Computed values

When SrPtGa3 (No. 107) is calculated with PET-OMAD-S (machine-learned potential), the elastic stiffness constant C44 is 32.77 GPa, the Hill-averaged Poisson ratio is 0.328, the longitudinal wave velocity of the polycrystalline aggregate is 3.696 km/s, the speed of sound (shear waves, polycrystal) is 1.872 km/s and the Debye temperature from elastic constants is 229.9 K.